Sc₂SeSF₂ [P2₁/m], periodic 2/2 multilayer by hybrid DFT (HSE06) => S–neighbour distance averaged over the 13 closest atoms 2.925 Å, Se–neighbour distance averaged over the 13 closest atoms 2.969 Å